Zn-O bond-breaking reaction between H₃PO₄ and Zn(OH)(H₂O)₂-OSn(OH)₃ in water (model cluster for oxides of In, Ga, Zn or Sn, including IGZO and ITO), 3 additional explicit H₂O, etchant at 1 mol L⁻¹, path starting with binding of the new group at the metal center by ωB97M-V/C-PCM//B3LYP-D4 (remark: this method missed its lab check; the metal has fewer neighbors than in many solids, so may react far more easily than its film; the metal may hold too few waters; ωB97M-V's barriers on metals are below measured ones; forms with a further bridge, which can be much lower, were left out) → Gibbs energy barrier at 25 °C (largest rise from the reactants or any minimum reached first) 20.8 kJ/mol, log10 of the Eyring rate per bond in s⁻¹ (25 °C, 1 mol/L of etchant) 9.2
aqueous hydrolysis of Si(OH)₃-OH at the Si–O linkage, associative mechanism in pure water, 3 extra explicit H2O, alternative to the lowest-energy path found by ωB97M-V/C-PCM//B3LYP-D4 (remark: this method missed its lab check) → Gibbs energy barrier at 25 °C (largest rise from the reactants or any minimum reached first) 98.7 kJ/mol
the aqueous cleavage of the Si-N bond of Si(NH2)F2-NH2 (a cluster model of silicon nitride) by acid hydrolysis with H3O⁺, 3 further explicit waters, etchant at 1 mol/L, associative path by ωB97M-V/C-PCM//B3LYP-D4 (remark: this method missed its lab check; another path, with a much lower barrier, may be taken instead; ωB97M-V's Si-N barriers are far below those from measured etch rates) → Gibbs energy barrier at 25 °C (largest rise from the reactants or any minimum reached first) 67.5 kJ/mol, log10 of the Eyring rate per bond in s⁻¹ (25 °C, 1 mol/L of etchant) 1.0
the aqueous oxidation of the Si-H bond of Si(OSiH3)3-H (a cluster model of silicon's native oxide) by H2O2 with NH3, 3 further explicit waters, etchant at 1 mol/L, its parts already together, multistep oxidation by LC-ωPBE-D3(BJ)/SMD//B3LYP-D4 (remark: this method missed its lab check) → Gibbs energy barrier at 25 °C (largest rise from the reactants or any minimum reached first) 109.7 kJ/mol, log10 of the Eyring rate per bond in s⁻¹ (25 °C, 1 mol/L of preassociated etchant) -6.4
aqueous-phase, H₂PO₄⁻-mediated Si–N hydrolysis of the SiN_x cluster model Si(NHSiH₃)₂F-NHSiH₃, 3 additional explicit water molecules, 1 M etchant, associative pathway, not the lowest path found by r2SCAN-D4/SMD//B3LYP-D4 (remark: this method missed its lab check; ωB97M-V's Si-N barriers are far below those from measured etch rates) → Gibbs energy barrier at 25 °C (largest rise from the reactants or any minimum reached first) 40.0 kJ/mol
the aqueous cleavage of the Si-O bond of Si(OH)3-OSiH3 (a cluster model of SiO2) by F⁻, 4 further explicit waters, etchant at 1 mol/L, associative path by PBE0-D3(BJ)/SMD//B3LYP-D4 (remark: this method missed its lab check) → Gibbs energy barrier at 25 °C (largest rise from the reactants or any minimum reached first) 56.5 kJ/mol, log10 of the Eyring rate per bond in s⁻¹ (25 °C, 1 mol/L of etchant) 2.9
rupture of the Si–F bond on acid (H₃O⁺) hydrolysis of Si(OH)₂F-F in water, 3 additional explicit water molecules, 1 M etchant, associative pathway, not the lowest path found by ωB97M-V/SMD//B3LYP-D4 (remark: this method missed its lab check; probably too high, as the hydronium must stay beside the bond) → Gibbs energy barrier at 25 °C (largest rise from the reactants or any minimum reached first) 90.9 kJ/mol
the aqueous cleavage of the Si-O bond of Si(CH2SiH3)(OH)2-OSiH3 (a cluster model of a low-k film or a silane's monolayer) by HF2⁻, 3 further explicit waters, etchant at 1 mol/L, an alternative to the lowest path found, associative path by PBE0-D3(BJ)/SMD//B3LYP-D4 (remark: this method missed its lab check) → Gibbs energy barrier at 25 °C (largest rise from the reactants or any minimum reached first) 86.8 kJ/mol
the aqueous cleavage of the B-O bond of B(OH)2-OSi(OH)3 (a cluster model of borosilicate glass) by HO2⁻ (keeping its O-O bond), 3 further explicit waters, etchant at 1 mol/L, associative path by LC-ωPBE-D3(BJ)/SMD//B3LYP-D4 (remark: this method missed its lab check) → Gibbs energy barrier at 25 °C (largest rise from the reactants or any minimum reached first) 52.4 kJ/mol, log10 of the Eyring rate per bond in s⁻¹ (25 °C, 1 mol/L of etchant) 3.6
reaction in which H₂O₂ oxidizes the Si-Si bond of the silicon model cluster Si(OH)₃-SiH₃ in water, multistep oxidation in 1 M etchant with 4 extra explicit solvent waters by ωB97M-V/SMD//B3LYP-D4 (remark: this method missed its lab check) → Gibbs energy barrier at 25 °C (largest rise from the reactants or any minimum reached first) 95.8 kJ/mol, log10 of the Eyring rate per bond in s⁻¹ (25 °C, 1 mol/L of etchant) -4.0, log10 of the second-order Eyring rate constant per bond in L mol⁻¹ s⁻¹ (25 °C, dilute limit) -4.0
aqueous-phase scission of the germanium–silicon bond in Ge(SiH₃)(OH)₂-SiH₃ (a molecular model for SiGe) by the F⁻ ion, explicit solvation by 3 further H2O, 1 mol dm⁻³ etchant, direct mechanism involving no adduct, as an alternative to the lowest route found by ωB97M-V/C-PCM//B3LYP-D4 (remark: this method missed its lab check; ωB97M-V's barriers for Ge and SiGe are far above those from measured etch rates) → Gibbs energy barrier at 25 °C (largest rise from the reactants or any minimum reached first) 113.2 kJ/mol
Si–C bond cleavage by HF in the low-k organosilicate cluster model Si(CH₃)₂(OH)-CH₃ in aqueous solution, 3 additional explicit water molecules, 1 M etchant, dissociative pathway by ωB97M-V/SMD//B3LYP-D4 (remark: this method missed its lab check) → Gibbs energy barrier at 25 °C (largest rise from the reactants or any minimum reached first) 158.0 kJ/mol, log10 of the Eyring rate per bond in s⁻¹ (25 °C, 1 mol/L of etchant) -14.9, log10 of the second-order Eyring rate constant per bond in L mol⁻¹ s⁻¹ (25 °C, dilute limit) -14.9
Si-H bond cleavage in SiH₂(GeH₃)-H (SiGe cluster model) by aqueous HF, 3 extra explicit H2O, [etchant] = 1 M, associative pathway by ωB97M-V/C-PCM//B3LYP-D4 (remark: this method missed its lab check) → Gibbs energy barrier at 25 °C (largest rise from the reactants or any minimum reached first) 94.1 kJ/mol, log10 of the Eyring rate per bond in s⁻¹ (25 °C, 1 mol/L of etchant) -3.7
aqueous-phase scission of the tin–oxygen bond in Sn(OH)₃-OSn(OH)₃ (a molecular model for SnO₂) by the F⁻ ion, no further explicit waters, etchant at 1 mol/L, a path on which the metal first binds the new group by PBE0-D3(BJ)/SMD//B3LYP-D4 (remark: this method missed its lab check; the metal has fewer neighbors than in many solids, so may react far more easily than its film; the metal may hold too few waters; with so few waters the separated reactants lie too high, so the etchant seems too reactive; ωB97M-V's barriers on metals are below measured ones; forms with a further bridge, which can be much lower, were left out) → Gibbs energy barrier at 25 °C (largest rise from the reactants or any minimum reached first) 101.2 kJ/mol, log10 of the Eyring rate per bond in s⁻¹ (25 °C, 1 mol/L of etchant) -4.9
Si(NH₂)₂F-NHSiH₃ + H₃O⁺ acid hydrolysis reaction in water (Si–N cleavage, silicon nitride cluster model), 2 extra explicit H2O, [etchant] = 1 M, associative pathway by LC-ωPBE-D3(BJ)/SMD//B3LYP-D4 (remark: this method missed its lab check; probably overstates the barrier, as another protonated group would leave first; another path, with a much lower barrier, may be taken instead; ωB97M-V's Si-N barriers are far below those from measured etch rates) → Gibbs energy barrier at 25 °C (largest rise from the reactants or any minimum reached first) 38.7 kJ/mol, log10 of the Eyring rate per bond in s⁻¹ (25 °C, 1 mol/L of etchant) 6.0
Si–O bond scission in Si(OH)₃-OSiH₃, a molecular model of SiO₂, via acidic hydrolysis with H₃O⁺ in water, 1 further explicit water, etchant at 1 mol/L, associative path by ωB97M-V/C-PCM//B3LYP-D4 (remark: this method missed its lab check; with so few waters the separated reactants lie too high, so the etchant seems too reactive) → Gibbs energy barrier at 25 °C (largest rise from the reactants or any minimum reached first) 66.6 kJ/mol, log10 of the Eyring rate per bond in s⁻¹ (25 °C, 1 mol/L of etchant) 1.1
aqueous-phase scission of the silicon–germanium bond in Si(OH)₃-GeH₃ (a molecular model for SiGe) by the F⁻ ion, 3 extra explicit H2O, [etchant] = 1 M, associative pathway by r2SCAN-D4/SMD//B3LYP-D4 (remark: this method missed its lab check; ωB97M-V's barriers for Ge and SiGe are far above those from measured etch rates) → Gibbs energy barrier at 25 °C (largest rise from the reactants or any minimum reached first) 30.6 kJ/mol, log10 of the Eyring rate per bond in s⁻¹ (25 °C, 1 mol/L of etchant) 7.4
splitting of the silicon model compound SiH₂(OH)-Si(SiH₃)₃ at the Si-Si bond by the OH⁻ anion in water, 3 extra explicit H2O, [etchant] = 1 M, associative pathway by ωB97M-V/C-PCM//B3LYP-D4 (remark: this method missed its lab check) → Gibbs energy barrier at 25 °C (largest rise from the reactants or any minimum reached first) 54.4 kJ/mol, log10 of the Eyring rate per bond in s⁻¹ (25 °C, 1 mol/L of etchant) 3.3
aqueous-phase scission of the zirconium–oxygen bond in ZrF₃-OZr(OH)₃ (a molecular model for ZrO₂) by the F⁻ ion, 3 addl. explicit H2O, 1 M etchant, alt. path (not lowest found), ligand association at the metal first by LC-ωPBE-D3(BJ)/SMD//B3LYP-D4 (remark: this method missed its lab check; the metal has fewer neighbors than in many solids, so may react far more easily than its film; the metal may hold too few waters; ωB97M-V's barriers on metals are below measured ones; forms with a further bridge, which can be much lower, were left out) → Gibbs energy barrier at 25 °C (largest rise from the reactants or any minimum reached first) 69.9 kJ/mol
the aqueous cleavage of the Si-O bond of Si(NHSiH3)2(OH)-OSiH3 (a cluster model of silicon oxynitride) by HF with H3O⁺, 3 further explicit waters, etchant at 1 mol/L, its parts already together, associative path by PBE0-D3(BJ)/SMD//B3LYP-D4 (remark: this method missed its lab check) → Gibbs energy barrier at 25 °C (largest rise from the reactants or any minimum reached first) 41.9 kJ/mol, log10 of the Eyring rate per bond in s⁻¹ (25 °C, 1 mol/L of preassociated etchant) 5.5
aqueous Ge–Ge hydrolysis of the germanium model cluster GeH₂F–GeH₃, associative mechanism in pure water, 3 extra explicit H2O, alternative to the lowest-energy path found by PBE0-D3(BJ)/SMD//B3LYP-D4 (remark: this method missed its lab check; rough, as a constrained structure stands in for a saddle; ωB97M-V's barriers for Ge and SiGe are far above those from measured etch rates) → Gibbs energy barrier at 25 °C (largest rise from the reactants or any minimum reached first) 147.9 kJ/mol
the aqueous cleavage of the Si-Ge bond of SiH(SiH3)2-GeH3 (a cluster model of SiGe) by OH⁻, 3 further explicit waters, etchant at 1 mol/L, associative path by r2SCAN-D4/SMD//B3LYP-D4 (remark: this method missed its lab check; ωB97M-V's barriers for Ge and SiGe are far above those from measured etch rates) → Gibbs energy barrier at 25 °C (largest rise from the reactants or any minimum reached first) 59.2 kJ/mol, log10 of the Eyring rate per bond in s⁻¹ (25 °C, 1 mol/L of etchant) 2.4
F⁻-mediated hydrolysis of the Si–O linkage in the SiO₂ model compound Si(OH)₂F-OSi(OH)₃ under aqueous conditions, 3 extra explicit H2O, [etchant] = 1 M, associative pathway by PBE0-D3(BJ)/SMD//B3LYP-D4 (remark: this method missed its lab check) → Gibbs energy barrier at 25 °C (largest rise from the reactants or any minimum reached first) 66.4 kJ/mol, log10 of the Eyring rate per bond in s⁻¹ (25 °C, 1 mol/L of etchant) 1.2
aqueous cleavage of the Si-O bond of SiF3-OSi(CH3)3 (a cluster model of a silylated oxide or low-k film) by acid hydrolysis with H3O⁺, 3 extra explicit H2O, [etchant] = 1 M, associative pathway by ωB97M-V/C-PCM//B3LYP-D4 (remark: this method missed its lab check) → Gibbs energy barrier at 25 °C (largest rise from the reactants or any minimum reached first) 92.3 kJ/mol, log10 of the Eyring rate per bond in s⁻¹ (25 °C, 1 mol/L of etchant) -3.4
the aqueous cleavage of the Si-H bond of Si(SiH3)3-H (a cluster model of silicon) by water (helped by ethylenediamine), 3 further explicit waters, etchant at 1 mol/L, associative path by r2SCAN-D4/SMD//B3LYP-D4 (remark: this method missed its lab check) → Gibbs energy barrier at 25 °C (largest rise from the reactants or any minimum reached first) 77.2 kJ/mol, log10 of the Eyring rate per bond in s⁻¹ (25 °C, 1 mol/L of etchant) -0.7
the aqueous cleavage of the Si-N bond of Si(NHSiH3)3-NH2 (a cluster model of silicon nitride) by water (helped by acetic acid), 3 further explicit waters, etchant at 1 mol/L, an alternative to the lowest path found, associative path by ωB97M-V/SMD//B3LYP-D4 (remark: this method missed its lab check; ωB97M-V's Si-N barriers are far below those from measured etch rates) → Gibbs energy barrier at 25 °C (largest rise from the reactants or any minimum reached first) 41.4 kJ/mol
aqueous cleavage of the Sb-O bond of Sb(OH)2-OSb(OH)2 (a cluster model of the native oxide of a III-V compound of Sb) by HF, 3 additional explicit water molecules, 1 M etchant, associative pathway, not the lowest path found by LC-ωPBE-D3(BJ)/SMD//B3LYP-D4 (remark: this method missed its lab check; rough, as a constrained structure stands in for a saddle) → Gibbs energy barrier at 25 °C (largest rise from the reactants or any minimum reached first) 49.6 kJ/mol
the aqueous cleavage of the Si-O bond of Si(OH)F2-OSi(OH)3 (a cluster model of SiO2) by acid hydrolysis with H3O⁺, 3 further explicit waters, etchant at 1 mol/L, associative path by ωB97M-V/SMD//B3LYP-D4 (remark: this method missed its lab check; probably too high, as the hydronium must stay beside the bond) → Gibbs energy barrier at 25 °C (largest rise from the reactants or any minimum reached first) 74.3 kJ/mol, log10 of the Eyring rate per bond in s⁻¹ (25 °C, 1 mol/L of etchant) -0.2, log10 of the second-order Eyring rate constant per bond in L mol⁻¹ s⁻¹ (25 °C, dilute limit) -0.2
OH⁻ attack on a WO₂(OH)-OWO₂OH cluster representing WO₃ with W–O bond rupture in aqueous medium, 2 additional explicit water molecules, 1 M etchant, hydrolysis by PBE0-D3(BJ)/SMD//B3LYP-D4 (remark: this method missed its lab check; the metal has fewer neighbors than in many solids, so may react far more easily than its film; the metal may hold too few waters; ωB97M-V's barriers on metals are below measured ones; forms with a further bridge, which can be much lower, were left out) → Gibbs energy barrier at 25 °C (largest rise from the reactants or any minimum reached first) 23.2 kJ/mol, log10 of the Eyring rate per bond in s⁻¹ (25 °C, 1 mol/L of etchant) 8.7
Si–N bond-breaking step in wet etching of silicon nitride by aqueous HF (Si(NH₂)-NH at one corner of a Si₄(NH)₆ cage cluster, H at the others), 3 additional explicit water molecules, 1 M etchant, associative pathway, not the lowest path found by r2SCAN-D4/SMD//B3LYP-D4 (remark: this method missed its lab check; ωB97M-V's Si-N barriers are far below those from measured etch rates) → Gibbs energy barrier at 25 °C (largest rise from the reactants or any minimum reached first) 11.1 kJ/mol
the aqueous cleavage of the Ge-H bond of GeH(GeH3)2-H (a cluster model of germanium) by water, 2 further explicit waters, in pure water, direct path with no adduct by ωB97M-V/SMD//B3LYP-D4 (remark: this method missed its lab check; ωB97M-V's barriers for Ge and SiGe are far above those from measured etch rates) → Gibbs energy barrier at 25 °C (largest rise from the reactants or any minimum reached first) 214.8 kJ/mol, log10 of the Eyring rate per bond in s⁻¹ (25 °C, in pure water) -24.8
reaction Si(OSiH₃)F₂-OSiH₃ + HF + CH3COOH (aq, Si-O cleavage, SiO₂ cluster model), 3 extra explicit H2O, [preassociated etchant] = 1 M, associative alternative to the lowest-energy path found by ωB97M-V/SMD//B3LYP-D4 (remark: this method missed its lab check) → Gibbs energy barrier at 25 °C (largest rise from the reactants or any minimum reached first) 40.8 kJ/mol